Computed values

[DFT-r2SCAN] Al2SiTe (Pna21): E_f = -0.19 eV per atom
[DFT-r2SCAN] Pb2Mg(BO3)2 (C2/m): magnetic moment = 0.00 μB per atom
[DFT-r2SCAN] MnNiP2 (Pmc21): E_f = -0.49 eV per atom
[r2SCANh] CoP3 (Im-3): E_f = -0.48 eV per atom [observed: formation enthalpy = -48.9 kcal/mol (298 K)]
[DFT-r2SCAN] Ca3(BO3)2 (R-3c), (01-15) surface: surface energy per unit area = 0.87 J m-2
[DFT-r2SCAN] SrBiO2(NO3) (Cm): ρ_calc = 5.41 g/cm^3, energy relative to competing phases = -28 meV atom⁻¹, cohesive energy (E_coh) = 4.38 eV per atom
[r2SCANh] Bi16Zr7GeO40 (Cm): computed energy gap including spin-orbit interaction = 2.16 eV, ρ_calc = 9.23 g/cm^3, energy relative to competing phases = 97 meV atom⁻¹
[r2SCAN+U] Li4Cr2Ti3V3O16 (P1): E_f = -2.73 eV per atom
[DFT-r2SCAN] Hf5ZrN3 (C2/m), (310) face: surface energy per unit area = 2.53 J m-2
[r2SCAN+rVV10] Y6GeS4 (Cmcm), (001) face: surface energy per unit area = 1.25 J m-2
[DFT-HSE06] MgIn2Te4 (I-4): computed E_g = 2.01 eV
[r2SCAN+rVV10] RbBiTe2 (R-3m), (10-14) face, atoms: as cut: ionization potential (semilocal DFT) = 5.15 eV, semilocal electron affinity χ = E_vac − E_C = 3.77 eV
[r2SCAN+rVV10] Y2TlTe (Cmcm): volume per atom = 28.4 Å³ per atom
[DFT-r2SCAN] CaSe3 (P-421m), (221) face (remark: may be polar): surface energy per unit area = 0.29 J m-2
[DFT-r2SCAN] Th5Rh2 (C2/c): computed E_g = 0.00 eV
[DFT-r2SCAN] ScFe2BC (Cmcm): largest local moment = 1.77 μB, saturation magnetization = 0.00 T, magnitude of the spin polarization at the Fermi level = 0.00 %, magnetic energy difference ΔE = E_other − E_FM (lowest-energy other order) = -81 meV per magnetic atom
[DFT-r2SCAN] aluminum nitride (Fm-3m): E_f = -1.46 eV per atom [observed: AlN (hexagonal, P63mc): formation enthalpy = -318 kJ/mol (298 K)]
[DFT-HSE06] Ca2MgO3 (P-3m1): computed E_g (direct) = 6.01 eV
[DFT-r2SCAN] Ti2Mn3Ge (P63/mmc), (0001) face: surface energy per unit area = 2.19 J m-2
[DFT-r2SCAN] Ba3Ag4Cd4 (Immm), (107) face (remark: perhaps lowered by a distortion): surface energy per unit area = 0.54 J m-2
[DFT-r2SCAN] HfZr3C2 (P-3m1): equilibrium crystal shape (ECS) elongation = 1, flatness of the equilibrium crystal habit = 1.37, percentage area of the main crystallographic form in the equilibrium habit = 54 %, weighted surface energy γ̄ (Wulff shape) = 1.759 J m-2, energy of formation of a 5 nm nanocrystal = -0.443 eV per atom, Wulff shape sphericity Ψ = 0.88
[a learned potential, in random cells that it relaxed and DFT didn't] Nb5Se2S2 (C2/m), pair: S Se: MLIP ordering energy (MLIP-relaxed cells, no DFT relaxation) = 9 meV atom⁻¹
[DFT (LDA)] Ti5Rh6Al (Immm), (123) face: WF = 4.61 eV
[DFT-r2SCAN] AgTaP2O6(P2O7) (P212121): position of the hole polaron level relative to the valence band edge = 1.89 eV, self-trapping energy E_ST of a hole = 1.05 eV